When LaTaSi₃ in P6₃/mmc is calculated with r2SCAN meta-GGA, the atomic volume is 19.4 A^3/atom. We ran r2SCAN meta-GGA on YLuSc₂In₂O in Cmcm and found that its atomic volume is 22.0 A^3/atom. We ran r2SCAN meta-GGA on TiNb₂V in F4̄3m (remark: doubtful: a missing or small moment may come from starting with too little spin, or none) and found that its atomic volume is 16.6 A^3/atom. We ran DFT (PBEsol) on HfNb₂Al₄ in I4/mmm and found that its atomic volume is 17.2 A^3/atom. We ran r2SCAN meta-GGA on Si2CGe in Fmm2 and found that its atomic volume is 16.4 A^3/atom. We ran r2SCAN meta-GGA on ordered In₀.₇₅Al₀.₂₅As in P3m1 and found that its atomic volume is 27.0 A^3/atom. When La₂AuP₂O in C2/m is calculated with r²SCAN+D3(BJ), the atomic volume is 20.8 A^3/atom. We ran DFT (PBEsol) on NiSn₂ in I4/mcm and found that its atomic volume is 18.5 A^3/atom. We ran r2SCAN meta-GGA on MoRu₃Al₂ in Cmmm and found that its atomic volume is 13.8 A^3/atom. When AuInSn in F4̄3m is calculated with DFT-LDA, the atomic volume is 23.5 A^3/atom. When TaWSe₄ in Pmma is calculated with rVV10, the atomic volume is 22.1 A^3/atom. When CsNaPH in P3m1 is calculated with r2SCAN meta-GGA, the atomic volume is 27.6 A^3/atom. When Fe₆IrSn in C2/m is calculated with MACE-MPA-0 (machine-learned potential), the atomic volume is 13.3 A^3/atom. When Cs₂InBiI₆ in R3 is calculated with DFT (PBEsol), the atomic volume is 47.0 A^3/atom. When Hf₃Ru₂Ni in P4/mmm is calculated with r2SCAN meta-GGA, the atomic volume is 16.5 A^3/atom. When Ba₂AlSiP in P2₁/m is calculated with DFT (PBEsol), the atomic volume is 31.3 A^3/atom.